Simulation summary

According to r2SCAN, an O atom (bonded to 3 In and 1 Zn; to 4 In and 1 Zn without the defect; 3.42 Å from the defect) at interstitial H (charge -1; as a hydroxyl; nearest metals Zn at 2.4 Å, Zn at 2.5 Å, In at 2.7 Å, In at 2.8 Å and Ga at 3.2 Å) in amorphous InGaZnO4 cooled from the melt at 270 K/ps (remark: not checked against measurements; a learned potential made the glass; metals trap two of the electrons, and in HSE06 such forms are almost never as stable as charge +1; without the cell's charged background, about 0.2 eV higher per unit of positive charge; with the core hole its sign may differ) has an initial-state O 1s binding-energy shift (relative to its element's mean in the defect-free film) of -0.01 eV and an initial-state O 1s binding-energy shift (relative to the same atom without the defect) of -0.21 eV.